Calculated properties

rev-vdW-DF2 gives C2 adsorbed on Ir(100) (remark: this method missed its lab check) a formation energy w.r.t. CH₄(g) + H₂(g) of 3.02 eV.
rev-vdW-DF2 predicts that C2H5 adsorbed on Rh(111) precovered with 1.9 (Cp) per nm² (1.57 nm² cell) (remark: this method missed its lab check on clean surfaces) has a formation energy w.r.t. CH₄(g) + H₂(g) of 0.98 eV.